{"formula": "Cs₂NiCl₅", "sg": "I4mm, #107", "xc": "WC", "maximum local spin moment [Bohr magnetons]": 0.649}